Relaxed structures from a DFT study of interstitial H near the interface of amorphous La2O3 on amorphous HfO2

They can include metastable forms and reference structures, such as a clean host or a free molecule. Learned potentials proposed many of the starting structures, and made any amorphous part.

A periodic cell (HHf40La36O134, charge -2, net moment 1 μB), relaxed in r2SCAN:
211
Lattice="11 0 0 0 11 0 0 0 24.8596" pbc="T T T"
La 2.09 9.185 0.152
La 1.234 4.722 0.329
O 4.426 6.172 0.295
O 8.302 2.174 0.352
Hf 9.664 7.14 0.353
O 0.594 7.363 0.835
La 7.569 10.589 0.921
O 0.777 10.848 0.895
La 4.338 1.902 1.088
O 0.304 3.047 1.503
La 7.56 4.342 1.504
O 8.924 8.567 1.47
O 5.992 8.456 1.646
O 9.455 5.687 1.77
O 2.897 8.395 2.122
O 6.035 0.724 2.29
O 3.701 3.781 2.38
La 4.013 6.049 2.871
La 0.713 0.808 2.995
O 6.354 5.694 3.073
La 4.562 9.792 3.126
O 3.208 0.79 3.298
La 0.725 7.936 3.275
O 9.458 0.213 3.434
La 7.703 7.684 3.401
O 8.139 3.475 3.571
La 10.565 4.283 3.703
O 1.526 5.847 3.708
La 7.5 1.241 4.089
La 3.413 2.834 4.546
O 9.725 7.813 4.506
O 6.682 9.51 4.452
O 1.012 9.978 4.456
O 0.924 2.586 4.575
O 3.945 8.161 4.906
O 4.228 4.981 5.084
O 5.721 2.324 5.339
La 6.563 4.555 5.338
La 9.811 10.071 5.665
O 7.297 6.728 5.794
O 9.957 4.376 5.897
La 2.625 10.625 6.117
O 8.442 0.916 6.273
La 2.633 6.509 6.387
La 5.711 8.404 6.443
O 0.616 7.585 6.613
La 9.552 6.555 6.691
O 2.747 1.999 6.798
La 0.402 2.685 6.965
O 5.04 10.629 7.025
O 0.511 10.942 7.139
La 6.557 1.323 7.512
O 1.651 4.604 7.676
O 9.08 8.815 7.655
O 2.957 8.925 7.669
O 6.475 3.689 7.872
O 4.321 5.921 7.918
La 3.896 3.569 8.225
La 0.621 8.96 8.492
O 5.776 8.365 8.899
O 9.565 5.922 9.051
La 4.282 10.141 9.288
O 0.23 2.484 9.392
O 4.582 1.492 9.455
O 7.315 0.138 9.635
La 7.654 4.738 9.647
La 7.938 8.816 9.696
La 0.713 5.133 9.93
O 1.878 7.17 9.932
La 4.288 6.734 10.017
O 2.018 10.438 9.999
La 9.602 0.842 10.261
O 2.858 3.963 10.322
O 10.19 9.493 10.431
O 8.397 2.833 10.584
La 1.994 1.587 10.653
H 6.789 6.749 10.755
O 5.79 4.089 11.226
La 6.21 1.742 11.334
O 3.981 8.64 11.572
La 1.4 8.781 11.699
O 0.032 1.349 12.168
O 8.285 5.261 12.198
O 7.531 9.252 12.232
O 3.779 1.575 12.283
O 10.908 6.988 12.252
O 1.019 4.577 12.403
O 4.427 5.941 12.368
O 8.421 0.942 12.465
La 3.271 3.911 12.705
La 9.412 3.223 12.882
Hf 6.374 5.088 12.907
La 8.758 7.427 12.971
Hf 4.299 7.741 13.348
O 1.908 10.524 13.273
O 7.06 3.135 13.414
O 5.92 0.63 13.639
O 2.303 7.417 13.567
Hf 7.741 10.579 13.643
O 6.304 7.126 13.669
Hf 0.816 6.098 13.79
Hf 3.649 0.449 13.982
Hf 0.272 0.466 13.991
O 9.769 9.926 14.085
O 1.772 1.919 14.384
O 4.366 9.528 14.408
O 5.215 4.44 14.516
O 10.62 4.57 14.687
O 2.341 4.853 14.845
O 10.211 1.986 14.875
O 7.926 5.786 14.924
O 10.34 7.268 14.916
Hf 6.296 2.249 15.034
O 4.248 2.02 15.067
O 7.653 8.97 15.393
O 4.507 7.168 15.485
O 7.722 0.723 15.569
Hf 1.046 3.307 15.594
Hf 6.596 7.082 15.767
Hf 9.775 8.921 16.027
O 2.828 10.888 15.99
O 8.066 3.237 16.113
Hf 4.04 4.739 16.139
O 0.071 10.832 16.109
Hf 9.479 5.438 16.188
Hf 4.037 9.126 16.401
O 5.301 0.164 16.522
Hf 9.36 1.479 16.771
O 2.747 3.292 16.795
O 5.382 3.053 16.917
O 0.346 5.846 16.91
O 8.724 7.215 17.036
Hf 6.914 10.268 17.104
Hf 3.779 1.5 17.207
O 10.773 2.997 17.182
O 5.93 5.563 17.203
O 2.333 8.379 17.184
O 5.84 8.482 17.247
O 8.907 10.404 17.421
O 3.342 5.983 17.592
Hf 1.493 10.295 17.553
O 10.907 8.862 17.741
Hf 7.088 3.691 17.852
O 1.859 1.305 18.087
O 8.759 4.888 18.052
O 7.842 1.775 18.2
Hf 1.431 6.641 18.286
O 3.578 10.322 18.282
O 10.147 1.062 18.934
Hf 4.833 6.268 18.931
O 1.449 4.575 19.013
O 6.317 10.336 19.036
Hf 0.65 2.69 19.1
O 4.639 1.699 19.158
Hf 8.912 6.534 19.189
O 8.497 8.521 19.234
Hf 9.893 10.007 19.314
O 6.861 6.529 19.605
O 0.948 10.271 19.574
O 10.866 6.967 19.692
O 7.072 3.449 19.85
O 4.494 4.573 19.816
Hf 4.522 10.802 19.987
O 2.762 6.66 20.069
O 4.799 7.967 20.063
Hf 6.698 8.612 20.165
Hf 8.466 1.872 20.326
O 10.006 3.258 20.295
O 1.782 2.649 20.8
Hf 5.292 2.854 20.79
Hf 2.46 4.711 20.82
O 8.581 10.805 20.779
O 3.182 9.675 21.176
O 9.073 5.839 21.281
O 10.354 9.116 21.262
O 0.669 5.22 21.514
Hf 1.243 9.945 21.492
O 5.789 9.953 21.456
O 6.764 1.699 21.602
O 4.179 1.082 21.657
Hf 3.64 7.646 21.839
O 7.602 7.939 21.801
Hf 10.832 7.035 21.948
O 3.77 3.533 22.017
Hf 10.13 4.048 22.27
O 6.16 4.235 22.313
O 9.113 2.212 22.406
O 1.554 8.118 22.43
Hf 7.383 5.95 22.526
Hf 8.579 9.585 22.54
O 1.054 0.493 22.623
O 3.011 5.857 22.588
O 5.412 6.676 22.682
Hf 2.488 2.054 22.777
Hf 4.981 10.691 23.193
O 0.658 3.146 23.359
O 8.425 4.402 23.444
O 9.694 8.09 23.377
Hf 7.284 2.577 23.482
Hf 4.534 4.777 23.626
O 4.106 8.762 23.598
O 10.618 5.753 23.667
O 6.728 9.42 23.852
O 3.303 0.631 24.036
O 9.084 10.742 23.983
O 6.074 1.016 24.169
O 3.082 3.418 24.36
O 7.432 6.638 24.468
La 10.508 1.435 24.565
Hf 5.691 7.767 24.675
O 5.861 3.627 24.776

A periodic cell (HHf40La36O134, charge -1), relaxed in r2SCAN:
211
Lattice="11 0 0 0 11 0 0 0 24.8596" pbc="T T T"
La 1.945 9.223 0.044
O 4.447 6.184 0.317
Hf 9.607 7.12 0.31
O 8.273 2.204 0.375
La 1.181 4.793 0.474
O 0.527 7.445 0.801
La 7.633 10.575 0.941
O 0.689 10.863 0.881
La 4.385 1.966 1.109
O 0.297 3.004 1.543
La 7.497 4.376 1.513
O 8.858 8.524 1.463
O 5.902 8.584 1.585
O 9.474 5.61 1.674
O 2.848 8.602 2.015
O 5.984 0.599 2.257
O 4.006 3.765 2.459
La 4.029 6.053 2.874
La 0.715 0.783 2.988
O 1.482 5.682 3.059
O 6.365 5.772 3.088
O 3.205 0.828 3.22
La 0.741 7.905 3.208
La 4.525 9.793 3.186
O 9.408 0.182 3.386
La 7.693 7.717 3.427
O 8.083 3.481 3.578
La 10.516 4.217 3.653
La 7.464 1.23 4.071
O 1.02 9.951 4.44
O 9.761 7.755 4.451
O 6.651 9.508 4.485
O 0.93 2.564 4.572
La 3.411 2.825 4.561
O 3.932 8.104 4.855
O 4.151 5.009 5.102
O 5.702 2.319 5.336
La 6.518 4.563 5.359
La 9.813 10.056 5.646
O 7.297 6.728 5.803
O 10.022 4.383 5.879
La 2.598 10.616 6.141
O 8.423 0.882 6.218
La 2.696 6.537 6.547
La 5.705 8.398 6.458
O 0.636 7.543 6.596
La 9.564 6.531 6.686
O 2.751 1.975 6.811
La 0.425 2.702 6.973
O 5.026 10.614 7.014
O 0.502 10.914 7.128
La 6.564 1.304 7.508
O 9.11 8.806 7.639
O 2.979 8.876 7.648
O 1.696 4.596 7.704
O 6.51 3.667 7.843
O 4.403 5.879 7.974
La 3.908 3.531 8.27
La 0.601 8.936 8.495
O 5.784 8.368 8.9
O 9.587 5.9 9.04
La 4.288 10.133 9.297
O 4.622 1.475 9.448
O 0.24 2.466 9.392
O 7.335 0.131 9.617
La 7.663 4.733 9.645
La 7.949 8.817 9.696
O 1.903 7.148 9.906
La 0.724 5.12 9.964
O 2.024 10.418 9.976
La 4.331 6.717 10.066
La 9.604 0.843 10.266
O 2.857 3.916 10.352
O 10.201 9.477 10.419
O 8.406 2.834 10.585
La 1.978 1.559 10.69
H 6.816 6.758 10.753
O 5.801 4.1 11.222
La 6.222 1.744 11.341
O 3.991 8.627 11.582
La 1.421 8.764 11.696
O 0.024 1.348 12.177
O 8.292 5.258 12.201
O 10.925 6.976 12.244
O 7.544 9.252 12.223
O 3.794 1.562 12.278
O 1.027 4.567 12.421
O 4.433 5.93 12.392
O 8.417 0.943 12.462
La 3.277 3.888 12.734
La 9.416 3.22 12.894
Hf 6.385 5.085 12.921
La 8.77 7.424 12.966
O 1.918 10.534 13.248
O 7.061 3.132 13.418
Hf 4.305 7.733 13.369
O 5.923 0.625 13.644
O 2.307 7.419 13.576
Hf 7.747 10.576 13.642
O 6.313 7.127 13.678
Hf 0.821 6.096 13.8
Hf 3.663 0.44 13.983
Hf 0.282 0.461 13.999
O 9.773 9.927 14.082
O 1.778 1.923 14.38
O 4.375 9.52 14.418
O 5.227 4.438 14.532
O 10.628 4.568 14.702
O 10.223 1.983 14.886
O 2.342 4.86 14.859
O 7.928 5.775 14.923
O 10.345 7.269 14.912
Hf 6.294 2.248 15.04
O 4.247 2.025 15.057
O 7.66 8.974 15.393
O 4.512 7.154 15.498
O 7.729 0.734 15.568
Hf 1.051 3.303 15.601
Hf 6.613 7.081 15.775
Hf 9.778 8.917 16.023
O 2.833 10.886 15.985
O 8.079 3.252 16.126
Hf 4.047 4.753 16.147
O 0.081 10.818 16.101
Hf 9.468 5.412 16.198
Hf 4.04 9.118 16.408
O 5.306 0.179 16.519
Hf 9.358 1.492 16.778
O 2.755 3.299 16.799
O 5.384 3.052 16.92
O 0.321 5.859 16.94
O 8.707 7.203 17.029
Hf 6.918 10.278 17.095
Hf 3.778 1.508 17.2
O 10.777 3.006 17.194
O 5.933 5.564 17.225
O 2.33 8.374 17.186
O 5.848 8.488 17.247
O 8.911 10.416 17.417
Hf 1.494 10.293 17.544
O 3.345 5.986 17.614
O 10.901 8.867 17.746
Hf 7.085 3.688 17.866
O 1.859 1.309 18.081
O 8.754 4.882 18.072
O 7.838 1.779 18.207
Hf 1.433 6.639 18.296
O 3.58 10.318 18.273
O 10.141 1.075 18.943
Hf 4.836 6.259 18.95
O 1.457 4.571 19.032
O 6.314 10.344 19.027
Hf 0.655 2.688 19.115
O 4.625 1.705 19.169
Hf 8.921 6.541 19.185
O 8.497 8.525 19.226
Hf 9.891 10.018 19.303
O 6.868 6.521 19.64
O 0.947 10.296 19.563
O 10.871 6.977 19.701
O 4.478 4.57 19.844
O 7.056 3.44 19.868
Hf 4.519 10.807 19.964
O 2.767 6.667 20.099
O 4.8 7.972 20.056
Hf 6.702 8.617 20.151
Hf 8.462 1.88 20.336
O 10.005 3.261 20.309
O 1.77 2.639 20.836
Hf 5.274 2.858 20.809
Hf 2.453 4.71 20.845
O 8.57 10.815 20.773
O 3.186 9.678 21.171
O 9.075 5.859 21.278
O 10.357 9.138 21.255
O 5.787 9.961 21.432
O 0.664 5.23 21.52
Hf 1.245 9.96 21.474
O 6.742 1.696 21.632
O 4.159 1.079 21.676
Hf 3.639 7.665 21.835
O 7.594 7.962 21.803
Hf 10.826 7.044 21.941
O 3.747 3.522 22.058
Hf 10.138 4.055 22.281
O 6.124 4.26 22.305
O 9.105 2.217 22.419
O 1.555 8.137 22.423
Hf 7.364 5.952 22.483
Hf 8.58 9.604 22.529
O 3.009 5.877 22.599
O 1.101 0.456 22.686
O 5.394 6.719 22.681
Hf 2.474 2.059 22.835
Hf 5.008 10.733 23.136
O 0.664 3.144 23.368
O 8.405 4.415 23.414
O 9.699 8.114 23.366
Hf 7.275 2.59 23.492
Hf 4.502 4.793 23.639
O 10.611 5.766 23.669
O 4.123 8.845 23.661
O 6.72 9.454 23.853
O 9.086 10.761 23.973
O 3.361 0.605 24.131
O 6.07 1.005 24.203
O 3.065 3.45 24.424
O 7.428 6.644 24.439
La 10.476 1.484 24.579
Hf 5.696 7.774 24.648
O 5.858 3.639 24.757

A periodic cell (HHf40La36O134, charge +1), relaxed in r2SCAN:
211
Lattice="11 0 0 0 11 0 0 0 24.8596" pbc="T T T"
La 1.989 9.156 0.095
La 1.227 4.691 0.326
O 4.429 6.165 0.285
Hf 9.684 7.111 0.348
O 8.283 2.168 0.364
O 0.606 7.347 0.86
La 7.619 10.544 0.918
O 0.727 10.816 0.872
La 4.373 1.946 1.099
O 0.319 3.018 1.509
La 7.595 4.357 1.465
O 8.885 8.515 1.451
O 5.921 8.571 1.579
O 9.519 5.626 1.724
O 2.914 8.536 2.067
O 6.017 0.598 2.256
O 3.696 3.811 2.351
La 4.045 6.007 2.83
La 0.768 0.789 2.966
O 6.379 5.714 3.043
O 3.257 0.835 3.124
La 4.572 9.792 3.227
La 0.81 7.96 3.321
O 9.496 0.14 3.395
La 7.708 7.703 3.412
O 8.172 3.475 3.543
La 10.598 4.26 3.692
O 1.576 5.87 3.792
La 7.577 1.234 4.004
O 0.963 2.572 4.548
La 3.454 2.78 4.526
O 9.753 7.83 4.471
O 6.628 9.424 4.514
O 1.119 10.019 4.482
O 4.279 4.952 5.036
O 3.88 8.236 5.027
O 5.763 2.261 5.234
La 6.601 4.506 5.292
La 9.895 10.078 5.669
O 7.345 6.663 5.8
O 9.994 4.345 5.905
O 8.52 0.926 6.192
La 2.685 10.463 6.231
La 2.634 6.392 6.317
O 0.707 7.665 6.531
La 5.724 8.261 6.541
La 9.633 6.553 6.581
O 2.821 1.937 6.738
La 0.467 2.591 6.921
O 5.075 10.473 7.141
O 0.595 10.852 7.201
La 6.593 1.232 7.408
O 9.09 8.819 7.601
O 1.616 4.565 7.691
O 6.44 3.559 7.88
O 4.321 5.829 7.906
O 3.093 8.7 7.891
La 3.891 3.483 8.264
La 0.719 8.841 8.534
O 9.41 6.253 8.986
O 5.976 8.144 9.088
O 0.449 2.358 9.335
La 4.413 9.993 9.403
La 7.672 4.72 9.539
O 7.388 0.544 9.576
O 4.425 1.396 9.563
La 8.256 8.392 9.612
La 0.6 4.929 9.919
La 3.998 6.649 9.965
O 1.702 7.085 10.041
O 2.087 10.301 10.042
La 9.629 0.877 10.191
O 2.855 4.074 10.37
O 10.178 9.507 10.46
O 9.117 3.371 10.584
La 2.105 1.44 10.689
O 5.896 4.117 11.115
La 6.162 1.766 11.31
O 7.738 6.129 11.621
O 3.971 8.605 11.595
La 1.296 8.852 11.781
O 8.379 1.118 12.214
O 0.095 1.289 12.238
O 10.767 7.032 12.339
O 3.846 1.632 12.374
O 0.933 4.61 12.418
O 4.426 5.906 12.351
O 7.406 9.587 12.371
H 6.54 9.224 12.608
La 3.169 3.911 12.765
Hf 6.383 5.202 12.792
La 9.673 3.19 12.87
La 8.727 7.667 13.106
O 7.225 3.358 13.333
O 2.055 10.69 13.255
Hf 4.197 7.691 13.352
O 2.197 7.484 13.579
O 6.041 0.803 13.655
O 6.238 7.286 13.655
Hf 8.078 0.068 13.814
Hf 0.735 6.132 13.816
Hf 3.885 0.395 14.02
Hf 0.448 0.553 14.146
O 9.839 9.866 14.069
O 4.434 9.451 14.418
O 5.244 4.428 14.47
O 9.571 1.473 14.599
O 1.308 2.279 14.632
O 10.577 4.557 14.72
O 7.911 5.881 14.75
O 2.388 5.026 14.868
Hf 6.277 2.542 14.951
O 10.32 7.253 15.004
O 4.182 2.051 15.064
O 7.648 9.042 15.402
O 4.46 7.071 15.479
O 7.482 0.851 15.72
Hf 6.569 7.16 15.733
O 2.716 10.893 15.905
Hf 1.125 3.72 15.977
O 8.064 3.407 16.073
Hf 4.129 4.901 16.121
Hf 9.353 5.418 16.135
Hf 9.721 8.919 16.074
O 10.983 10.948 16.18
Hf 3.954 9.114 16.407
O 5.114 0.046 16.471
Hf 9.298 1.449 16.755
O 5.444 3.069 16.871
O 2.902 3.445 16.879
O 0.37 5.672 16.877
O 8.635 7.199 16.994
Hf 6.817 10.29 17.058
Hf 3.763 1.547 17.173
O 10.682 2.922 17.161
O 5.942 5.605 17.183
O 2.228 8.378 17.163
O 5.769 8.477 17.204
O 8.823 10.425 17.427
O 3.336 6.046 17.621
Hf 1.449 10.332 17.558
O 10.847 8.896 17.75
Hf 7.095 3.703 17.885
O 1.849 1.373 18.029
O 8.767 4.898 18.062
O 7.861 1.834 18.206
Hf 1.413 6.608 18.287
O 3.493 10.302 18.266
O 10.103 1.05 19.005
O 1.42 4.511 18.989
Hf 4.825 6.264 18.959
O 6.258 10.327 18.995
O 4.622 1.691 19.131
Hf 0.59 2.633 19.162
Hf 8.887 6.516 19.216
O 8.474 8.499 19.215
Hf 9.85 10.005 19.325
O 6.839 6.509 19.627
O 0.921 10.321 19.57
O 10.86 6.942 19.652
O 4.466 4.556 19.812
O 7.049 3.445 19.883
Hf 4.472 10.79 19.947
O 2.722 6.641 20.072
O 4.778 7.955 20.071
Hf 6.685 8.617 20.153
O 9.958 3.266 20.31
Hf 8.435 1.859 20.353
O 1.735 2.603 20.825
Hf 5.265 2.844 20.788
Hf 2.438 4.681 20.814
O 8.514 10.766 20.781
O 10.344 9.096 21.239
O 3.158 9.652 21.16
O 9.066 5.847 21.279
O 5.752 9.954 21.406
O 0.649 5.196 21.493
Hf 1.227 9.936 21.479
O 6.716 1.674 21.626
O 4.135 1.059 21.65
Hf 3.622 7.644 21.847
O 7.578 7.936 21.794
Hf 10.831 7.013 21.943
O 3.734 3.506 22.012
Hf 10.119 4.028 22.277
O 6.124 4.232 22.306
O 9.092 2.187 22.409
O 1.546 8.111 22.431
Hf 7.362 5.935 22.504
Hf 8.581 9.559 22.539
O 2.995 5.842 22.578
O 1.089 0.44 22.677
O 5.39 6.683 22.677
Hf 2.491 2.01 22.807
Hf 5.007 10.707 23.125
O 0.656 3.121 23.357
O 8.405 4.387 23.426
O 9.716 8.078 23.375
Hf 7.264 2.559 23.493
Hf 4.516 4.766 23.613
O 4.124 8.815 23.645
O 10.62 5.736 23.656
O 6.713 9.429 23.831
O 9.089 10.732 23.965
O 3.369 0.573 24.117
O 6.066 0.981 24.196
O 3.084 3.383 24.359
O 7.432 6.62 24.449
La 10.49 1.429 24.574
Hf 5.702 7.744 24.652
O 5.86 3.628 24.77

A periodic cell (HHf40La36O134, charge +1), relaxed in r2SCAN:
211
Lattice="11 0 0 0 11 0 0 0 24.8596" pbc="T T T"
O 4.437 6.189 0.317
Hf 9.585 7.152 0.281
O 8.219 2.247 0.355
La 1.147 4.844 0.386
O 0.489 7.482 0.811
O 0.628 10.909 0.843
La 7.604 10.644 0.893
La 4.433 2 1.09
La 7.443 4.414 1.432
O 8.797 8.578 1.393
O 0.261 3.02 1.52
O 5.872 8.593 1.57
O 9.426 5.653 1.656
O 2.801 8.674 1.955
O 6.005 0.613 2.302
O 4.511 3.741 2.586
La 4.066 6.055 2.796
La 0.724 0.812 2.922
O 1.59 5.607 2.881
O 6.443 5.908 3.083
La 4.492 9.821 3.099
O 3.205 0.894 3.157
La 0.867 7.863 3.215
La 7.762 7.819 3.339
O 9.374 0.202 3.379
O 8.064 3.501 3.511
La 10.538 4.219 3.548
La 7.491 1.262 4.086
O 9.807 7.75 4.387
O 1.008 9.968 4.382
O 1.017 2.598 4.491
La 3.479 2.81 4.554
O 6.582 9.538 4.577
O 3.862 8.186 4.763
La 6.559 4.604 5.09
O 4.199 5.105 5.063
O 5.771 2.374 5.572
La 9.85 10.046 5.613
O 10.089 4.334 5.805
O 7.369 6.634 5.87
La 2.512 10.4 6.082
O 8.545 0.915 6.226
La 5.723 8.236 6.304
O 0.849 7.565 6.473
La 2.817 6.38 6.619
La 9.701 6.494 6.585
O 2.896 1.719 6.651
La 0.505 2.605 6.836
O 0.568 10.794 7.088
O 1.853 4.418 7.521
La 6.693 1.099 7.564
O 3.419 8.763 7.618
O 9.32 8.763 7.59
O 6.189 9.735 7.962
O 4.538 5.612 8.109
La 3.973 3.279 8.24
La 0.632 8.768 8.532
O 6.481 3.092 8.747
O 9.674 5.941 8.892
O 0.619 2.358 9.236
O 4.463 1.042 9.509
La 8.085 9.135 9.497
La 4.361 9.671 9.521
O 7.685 0.446 9.594
La 7.709 4.917 9.739
O 1.768 6.977 9.845
La 0.524 4.813 9.947
O 2.119 10.17 9.956
O 6.294 7.417 10.135
La 9.828 1.095 10.25
La 3.953 6.154 10.265
O 10.253 9.612 10.317
O 2.952 3.868 10.389
O 9.345 3.491 10.565
La 2.22 1.34 10.656
H 6.251 7.689 11.066
La 6.16 1.884 11.161
O 5.837 4.246 11.24
O 3.888 8.402 11.604
La 1.32 8.815 11.788
O 8.358 1.255 12.135
O 8.077 5.6 12.064
O 0.169 1.432 12.227
O 7.652 9.549 12.239
O 3.895 1.572 12.313
O 10.822 7.103 12.343
O 0.978 4.685 12.445
O 4.275 5.767 12.616
La 9.512 3.359 12.917
La 3.061 3.722 12.999
Hf 6.34 5.11 12.997
La 8.674 7.656 13.03
O 2.044 10.721 13.181
O 7.118 3.229 13.385
Hf 4.174 7.63 13.435
O 6.013 0.701 13.598
O 6.23 7.192 13.643
Hf 8.024 10.983 13.564
O 2.162 7.561 13.694
Hf 0.73 6.169 13.853
Hf 3.897 0.319 13.975
Hf 0.424 0.64 14.116
O 9.861 9.898 14.084
O 9.6 1.547 14.534
O 4.418 9.401 14.45
O 5.215 4.324 14.589
O 1.355 2.33 14.665
O 10.585 4.572 14.756
O 2.364 5.056 14.949
O 7.821 5.784 14.884
O 4.132 1.986 15.014
Hf 6.239 2.377 14.981
O 10.239 7.238 14.995
O 7.629 8.98 15.414
O 4.476 7.042 15.529
O 7.504 0.764 15.644
Hf 6.585 7.149 15.775
O 2.704 10.855 15.881
Hf 9.692 8.951 16.012
O 8.062 3.318 16.067
Hf 1.106 3.744 16.051
O 10.968 0.036 16.17
Hf 4.122 4.904 16.19
Hf 9.344 5.426 16.165
Hf 3.948 9.111 16.442
O 5.122 0.056 16.452
Hf 9.271 1.458 16.633
O 5.431 2.967 16.892
O 2.91 3.435 16.903
O 0.358 5.704 16.904
O 8.613 7.193 17.027
Hf 6.824 10.286 17.047
Hf 3.734 1.522 17.169
O 10.64 2.924 17.187
O 2.224 8.38 17.197
O 5.763 8.475 17.247
O 5.912 5.567 17.263
O 8.825 10.453 17.41
Hf 1.418 10.349 17.515
O 3.315 6.064 17.673
O 10.824 8.919 17.691
Hf 7.085 3.648 17.86
O 1.804 1.383 18.02
O 8.721 4.892 18.066
O 7.886 1.804 18.196
O 3.476 10.349 18.241
Hf 1.392 6.656 18.304
O 1.388 4.521 18.998
Hf 4.814 6.263 18.998
O 6.215 10.367 18.982
O 4.556 1.713 19.145
O 10.099 1.049 19.173
Hf 0.539 2.636 19.182
Hf 8.842 6.54 19.188
O 8.422 8.523 19.194
Hf 9.824 10.009 19.298
O 0.909 10.284 19.522
O 10.81 6.998 19.645
O 6.817 6.521 19.707
O 6.985 3.414 19.859
O 4.394 4.574 19.862
Hf 4.434 10.821 19.944
O 2.668 6.674 20.103
O 4.744 7.983 20.066
Hf 6.648 8.669 20.148
Hf 8.405 1.863 20.338
O 9.9 3.327 20.297
O 1.686 2.626 20.849
Hf 5.205 2.857 20.797
Hf 2.383 4.7 20.827
O 8.419 10.754 20.752
O 3.116 9.684 21.143
O 10.303 9.157 21.223
O 9.032 5.9 21.269
Hf 1.187 9.989 21.444
O 5.699 9.989 21.407
O 0.599 5.252 21.486
O 6.665 1.688 21.643
O 4.083 1.092 21.66
Hf 3.565 7.683 21.83
O 7.529 7.992 21.803
Hf 10.777 7.069 21.915
O 3.673 3.528 22.063
Hf 10.076 4.079 22.25
O 6.061 4.279 22.259
O 9.061 2.224 22.396
Hf 7.299 5.973 22.436
O 1.495 8.169 22.408
Hf 8.531 9.619 22.517
O 2.934 5.887 22.601
O 1.06 0.462 22.691
O 5.325 6.73 22.672
Hf 2.426 2.063 22.855
Hf 4.961 10.759 23.121
O 0.625 3.181 23.346
O 9.683 8.153 23.349
O 8.345 4.433 23.373
Hf 7.225 2.609 23.454
Hf 4.456 4.819 23.601
O 10.558 5.8 23.646
O 4.073 8.868 23.64
O 6.669 9.489 23.831
O 9.037 10.81 23.936
O 3.326 0.625 24.132
O 6.024 1.025 24.218
O 7.387 6.665 24.4
La 10.422 1.53 24.548
O 3.038 3.482 24.467
Hf 5.665 7.804 24.613
O 5.825 3.664 24.696
La 1.867 9.277 24.842
